{"formula": "MgO", "sg": "Fm-3m", "case": "in tension along [110], other stresses relaxed", "xc": "GGA-PBEsol", "true tensile stress (at 15% tensile strain) [GPa]": 28.0}
{"formula": "vanadium on Mo's site beside O on S's site in free-standing monolayer 2H-MoS2", "xc": "rev-vdW-DF2", "remark": "not checked against measurements", "binding energy (positive if they attract) (between neutral defects) [eV]": 0.20}
{"formula": "reaction Al(N(CH3)2)(CH3)* → Al(N(CH3)2)* + CH3* on Mo(321)", "xc": "RPBE//rev-vdW-DF2", "activation barrier from the adsorbed reactant [eV]": 0.26}
{"formula": "pair of neutral Rh and In atoms in vacuum", "case": "lowest electronic state found, relative to the separate atoms", "xc": "scalar-relativistic LDA", "remark": "not checked against measurements", "interaction energy (0.8 Å apart) [eV]": 596.6, "interaction energy (0.9 Å apart) [eV]": 369.0, "interaction energy (1 Å apart) [eV]": 236.5, "interaction energy (1.1 Å apart) [eV]": 152.9, "interaction energy (1.2 Å apart) [eV]": 98.53, "interaction energy (1.3 Å apart) [eV]": 62.79}
{"formula": "nitrogen- and fluorine-doped TiO2 anatase (1 N and 1 F in place of oxygen in 16 formula units)", "case": "lowest arrangement found, stress-free, space group Pmm2", "xc": "r2SCAN+rVV10", "remark": "not checked against measurements", "mean bond length of Ti [Å]": 1.946, "shortest bond of Ti [Å]": 1.820, "effective coordination number of Ti": 5.9, "largest displacement of Ti from its ideal site [Å]": 0.13, "largest displacement of O from its ideal site [Å]": 0.06, "largest displacement of F from its ideal site [Å]": 0.05}
{"formula": "Si(100)-(2×1):Cl surface (one Cl per dimer atom) after substitution of F for Cl at 5.1 sites/nm²", "case": "recoil ejection of F from the surface, kick along the outward normal to the F atom, which has 1 F-Si bond to the surface and lies 0.42 Å below the highest atom, 1.18 nm² cell at 0 K", "xc": "RPBE on r2SCAN geometries", "remark": "the same calculation in r2SCAN missed its lab check on differences between elements' cohesive energies", "frozen-atom removal energy (to take neutral F far away with every atom frozen) [eV]": 5.50}
{"formula": "WSi2", "case": "[1-10] step on the (110) surface, C11b structure, unreconstructed, one layer high, from the vicinal (3 3 -2) surface with terraces 11.7 Å wide, lowest-energy edge termination in PBEsol at midway chemical potentials, whose least coordinated atom is Si with 5 neighbours, with 1 more Si atom per period than the crystal and its terraces would have", "xc": "r2SCAN+rVV10 on rescaled PBEsol geometries", "remark": "this method missed its lab check; not converged with the slab's thickness or the k-mesh; the unreconstructed terrace may be unstable against steps", "step formation energy per period (chemical potentials midway between the pure elements' limits) [meV]": -20, "step formation energy per length (chemical potentials midway between the pure elements' limits) [meV/Å]": -4.3, "step formation energy per period (W-rich, at pure W's chemical potential) [meV]": 227, "step formation energy per period (Si-rich, at pure Si's chemical potential) [meV]": -267}
{"formula": "pair of neutral O and Tc atoms in vacuum", "case": "lowest electronic state found, classical scattering by the repulsive part of the potential, by centre-of-mass energy", "xc": "scalar-relativistic PBE0", "remark": "not checked against measurements", "momentum-transfer cross section (at 100 eV) [Å²]": 2.44, "momentum-transfer cross section (at 300 eV) [Å²]": 1.55, "momentum-transfer cross section (at 1000 eV) [Å²]": 0.802, "momentum-transfer cross section (at 3000 eV) [Å²]": 0.363}
{"formula": "the reaction CCHCCH2O* → CCHCCHO* + H* on Ru(10-11)", "xc": "r2SCAN+rVV10//rev-vdW-DF2", "remark": "the same calculation in rev-vdW-DF2 missed its lab check", "activation barrier from the adsorbed reactant [eV]": 0.41}
{"formula": "quartz (SiO2)", "sg": "P3221, #154", "case": "defect pair of a C-for-Si substitution and a Mg-for-Si substitution, charge -1, spin 1/2, about C1 symmetry, nucleus: O with 1 Si at 1.66 Å, with the most spin", "xc": "DD-PBE0 on HSE06 geometries", "isotropic ¹⁷O hyperfine coupling a [MHz]": -49.8, "axial ¹⁷O hyperfine coupling b (A∥ = a + 2b) [MHz]": -138, "quadrupole coupling eQVzz/h of ¹⁷O [MHz]": -15.9, "net spin on the atom (in its Voronoi cell) [electrons]": 0.951}
{"formula": "an O vacancy near the interface of Hf0.5Zr0.5O2/SiO2 on Si(001)", "case": "0.1 Å into the amorphous Hf0.5Zr0.5O2 from interface 2, the first interface of SiO2 with Hf0.5Zr0.5O2, total charge 0, reaction: the O vacancy + H2 → 2 H on its cations", "xc": "r2SCAN+rVV10", "remark": "one path at one site in one model; not checked against measurements", "energy of the initial state relative to the neutral site alone and H2 in the gas [eV]": 1.00, "energy of the transition state relative to the neutral site alone and H2 in the gas [eV]": 1.14, "energy of the final state relative to the neutral site alone and H2 in the gas [eV]": -0.65}
{"formula": "(0001) surface of β-Si3N4 with 6.0 OH and 6.0 NH groups per square nanometre", "case": "reaction O-H* + MoCl5 → O-MoCl4* + HCl at a full inhibitor layer of (dimethylamino)trimethylsilane (bound by SiMe3(NMe2) + H* → SiC3H9* + C2H7N; 2.0 per nm²), less one molecule per cell,, 1.50 nm² cell, gas at 10 Pa", "xc": "transition-state theory on rev-vdW-DF2//r2SCAN+rVV10", "remark": "not checked against measurements; from a constrained structure, not a true saddle; the slab has a lower form; with estimated vibrations", "Arrhenius activation energy of the reaction from the adsorbed state (400 °C) [eV]": 1.11, "log10 of the rate constant of the reaction from the adsorbed state in s⁻¹ (400 °C)": 4.9, "log10 of the reverse rate constant in s⁻¹ (400 °C)": 7.8, "log10 of the reaction probability per collision (400 °C)": -4.1}
{"formula": "amorphous InGaZnO4 with 6.9 OH per nm²", "case": "N atom (bonded to 2 C and Zr, and to Ga of the surface; N-C 1.47 to 1.48 Å, N-Zr 2.26 Å, N-surface Ga 2.07 Å) of intact adsorbed ZrCp(NMe2)3, coverage 0.86 per nm²", "xc": "r2SCAN+rVV10", "remark": "one small patch, and a learned potential made the glass; the surface is metastable, as it has a lower form; at best metastable, as a reacted form is lower", "height above the adsorbate-free surface's top heavy atom [Å]": 1.1}
{"formula": "amorphous In-Ga-Zn oxide (In:Ga:Zn = 10:1:1)", "case": "In atom (bonded to 6 O; 3.71 Å from the defect) at an O vacancy (charge +2; the missing O was bonded to 3 In; nearest metals In at 2.1 Å, In at 2.3 Å, In at 2.5 Å, In at 2.9 Å and In at 3.4 Å)", "xc": "LAK on r2SCAN geometries", "remark": "such values missed their lab check, which had only other elements; a learned potential made the glass", "quadrupole coupling C_Q of ¹¹⁵In [MHz]": 136}
{"formula": "NiAl", "sg": "Pm-3m, #221", "case": "Ge diffusion via vacancies, on Ni's site, paired with a vacancy of Ni", "xc": "RPBE on r2SCAN geometries", "remark": "the same calculation in r2SCAN missed its lab check; an upper bound", "activation energy of diffusion at a fixed vacancy concentration [eV]": 2.30}
{"formula": "the gas-phase dissociation B(CH2Ph)Cl2⁻ → B(CH2Ph)Cl⁻ + Cl", "xc": "ωB97M-V//ωB97X-D3(BJ)", "remark": "not checked against measurements", "dissociation energy at 0 K [eV]": 4.63}
{"formula": "amorphous WO3 with an OH density of 4.1 nm⁻², as a model of native W oxide", "case": "reaction O-H* + HfCl4 → O-HfCl3* + HCl at a full inhibitor layer of acetic acid (bound by AcOH + OH* → C2H3O2* + H2O; 3.4 per nm²), less one molecule per cell,, 1.46 nm² cell", "xc": "optB88-vdW//r2SCAN+rVV10", "remark": "not checked against measurements; one patch of a glass that a learned potential made; other bonds change too", "reaction energy (from the separated reactants to the separated products) [eV]": -0.34}
{"formula": "O vacancy in the vicinity of the a-InGaZnO4/a-SiO2 interface (model no. 2)", "case": "5.4 Å into the amorphous SiO2 from interface 1, total charge 0, reaction: Si-Si + HF → Si-F + H-Si", "xc": "r2SCAN + harmonic transition-state theory", "remark": "one path at one site in one model; only H's modes are counted; no tunnelling; not checked against measurements", "kinetic isotope effect on the forward rate, hydrogen over deuterium (at 125 °C)": 3.6, "kinetic isotope effect on the forward rate, hydrogen over deuterium (at 400 °C)": 2.3, "kinetic isotope effect on the reverse rate, hydrogen over deuterium (at 125 °C)": 2.7, "kinetic isotope effect on the reverse rate, hydrogen over deuterium (at 400 °C)": 1.9}
{"formula": "substitutional N at the O site in a-InGaZnO with In:Ga:Zn = 4:1:1", "case": "at an O site originally bonded to In at 2.04 Å, In at 2.09 Å, In at 2.12 Å", "xc": "HISS", "remark": "a learned potential made the glass; not checked against measurements, and a related check on crystals missed; one site in one model", "transition level below conduction band (+1/-1) [eV]": 0.76, "transition level above valence band (+1/-1) [eV]": 2.44}
{"formula": "fluorinated monoclinic HfO2(-111) surface at a F coverage of 18.3 nm⁻²", "case": "top Hf atom (originally bonded to already come out onto the surface, 6.3 Å from its site, and has 6 F) carrying 3 hfac (the surface has 3 F fewer), in a rebuilt form of the surface, 1.31 nm² cell", "xc": "r2SCAN+rVV10", "remark": "crowded by its periodic images; the surface has many rebuilt forms, and lower ones may exist; the surface is metastable, as it has a lower form", "Bader charge of the Hf atom [e]": 2.87, "total Bader charge of the ligands [e]": -2.05, "outward displacement of the Hf atom [Å]": 0.09, "length of the Hf atom's shortest bond to the surface [Å]": 2.20, "number of the Hf atom's remaining bonds to the surface": 3}
{"formula": "Zr(NMe2)4 adsorbed on amorphous HfO2 with 6.7 OH per nm²", "case": "coverage 0.84 per nm², intact", "xc": "RPBE-D3//r2SCAN+rVV10", "remark": "not checked against measurements; one small patch, and a learned potential made the glass; at best metastable, as a reacted form is lower in r2SCAN+rVV10; a bond of the surface opens", "adsorption energy (negative if bound) [eV]": -1.86}
{"formula": "bare Cu(111) surface relative to amorphous SiO2 with 4.1 OH nm⁻²", "case": "initial uptake of HfCl4 after the inhibitor pivalic acid (100 Pa; a full layer wherever it stays), precursor at 10 Pa", "xc": "transition-state theory on rev-vdW-DF2//r2SCAN+rVV10 (no better than guessing on published processes)", "remark": "this method missed its lab check on sticking probabilities; first steps on ideal surfaces, not a film's selectivity; one patch of a glass that a learned potential made; the limits are for a further step that takes 1 s or no time; the slab has a lower form; this approach missed its lab check on selectivity; uptake on Cu(111) is rough; uptake on SiO2 may be too low", "lower limit of log10 of the uptake rate on Cu(111) over that on SiO2 (150 °C)": -16.2, "upper limit of log10 of the uptake rate on Cu(111) over that on SiO2 (150 °C)": -9.0}
{"formula": "an adlayer of atomic N on Si-terminated Mo5Si3(110)", "case": "1.01 nm² cell", "xc": "RPBE//rev-vdW-DF2", "remark": "not checked against measurements; the surface itself rearranges", "mean formation energy per adsorbate (14.9 per nm², against N2(g)) [eV]": -0.24, "mean formation energy per adsorbate (17.9 per nm², against N2(g)) [eV]": -0.13}
{"formula": "bare Pt(111)", "case": "reaction RuCp2 → Ru(C5H5)* + C5H5* (RuCp2 = bis(cyclopentadienyl)ruthenium), 1.07 nm² cell, gas at 10 Pa", "xc": "transition-state theory on optB88-vdW//r2SCAN+rVV10", "remark": "r2SCAN+rVV10 missed its lab check on sticking probabilities; a higher saddle may lie on the way; crowded by its periodic images; its electronic state is in doubt; the adsorbed molecule has a nearly broken bond", "Arrhenius activation energy of the reaction from the adsorbed state (250 °C) [eV]": 0.16, "log10 of the rate constant of the reaction from the adsorbed state in s⁻¹ (250 °C)": 12.1}
{"formula": "Cu2O(100) model of the Cu native oxide, with 5.6 bridging OH sites per nm²", "case": "reaction Ta(NMe2)5 → Ta(NMe2)4* + NMe2* (with further changes of bonds; Ta(NMe2)5 = pentakis(dimethylamido)tantalum), 1.43 nm² cell", "xc": "HSE06-D3(BJ)//r2SCAN+rVV10", "remark": "r2SCAN+rVV10 missed its lab check on barriers; the saddle may be that of another motion", "activation barrier (from the adsorbed state) [eV]": 0.67, "transition-state energy (relative to the separated reactants) [eV]": -0.64}
{"formula": "the aqueous conversion of [Ce(C3H2O4)(H2O)8]⁺ (tricapped trigonal prismatic, doublet, ligand bound by 1 carboxyl O) to [Ce(C3H2O4)(H2O)5]⁺ (capped trigonal prismatic, doublet, ligand bound by 2 carboxyl O)", "case": "balanced by liquid water; ligand, in any protonation state: malonate", "xc": "PBE0-D3(BJ)/SMD//B3LYP-D4 with no outer waters", "remark": "not checked against measurements", "standard Gibbs energy change at 25 °C [kJ/mol]": -13.2}
{"formula": "gaseous (1,5-cyclooctadiene)(ethylcyclopentadienyl)iridium (Ir(EtCp)(cod))", "case": "Ir atom (bonded to 9 C), isolated molecule", "xc": "r2SCAN ΔSCF on r2SCAN+rVV10 geometries", "remark": "its lab check passed, but lacked some of these elements; its calibration, in a metal, may not carry over; less sure for a transition metal in a compound", "core-level Ir 4f7/2 binding energy (from the vacuum level, calibrated to one measured line) [eV]": 66.54}
{"formula": "Si nitride Si-N bond cleavage by HF + H3O⁺ (Si(OH)3-NHSiF3 cluster, water as solvent)", "case": "3 further explicit waters, etchant at 1 mol/L, its parts already together, associative path", "xc": "ωB97M-V/SMD//B3LYP-D4", "remark": "this method missed its lab check; ωB97M-V's Si-N barriers are far below those from measured etch rates", "Gibbs energy barrier at 25 °C (largest rise from the reactants or any minimum reached first) [kJ/mol]": 52.9, "log10 of the Eyring rate per bond in s⁻¹ (25 °C, 1 mol/L of preassociated etchant)": 3.5}
{"formula": "AlOF in amorphous form", "case": "reaction Al* + 3 F* + 2 SiBr4(g) → Al vacancy + AlFBr2(g) + 2 SiFBr3(g) at a top Al atom (originally bonded to 4 F and 2 O), in a rebuilt form of the surface, 1.39 nm² cell", "xc": "ωB97M-V//r2SCAN+rVV10", "remark": "r2SCAN+rVV10 missed its lab check on which materials etch; one site of one small amorphous model", "overall reaction energy per atom removed [eV]": 4.76}
{"formula": "monoclinic Ga2O3", "case": "W-for-Ga substitution, on the Ga site with 6 O neighbours at a mean 2.00 Å, net spin 1 μB at charge +2 and 2 μB at charge +1", "xc": "HISS", "remark": "this method missed its lab check", "transition level above valence band (+2/+1) [eV]": 3.44, "transition level below conduction band (+2/+1) [eV]": 1.95}
{"formula": "reaction Ti(N(CH3)2)2(Cp)* → Ti(N(CH3)2)2* + (Cp)* on Al-terminated γ-TiAl(110)", "xc": "RPBE//rev-vdW-DF2", "remark": "the saddle has no imaginary mode on a rigid slab; DFT didn't follow the whole path", "activation barrier from the adsorbed reactant [eV]": 1.22}
{"formula": "conversion of aqueous [Co(H2O)6]²⁺ to [Co(H3SiO4)(H2O)5]⁺ by uptake of H3SiO4⁻ and loss of H2O", "case": "ligand, in any protonation state: silicate", "xc": "r2SCAN-D4/SMD//B3LYP-D4 with 12 explicit outer waters", "remark": "the same calculation in ωB97M-V/SMD missed its lab check; the method's mean absolute error on like measurements is 1.9 log units", "log10 of the binding constant at 25 °C": 3.2}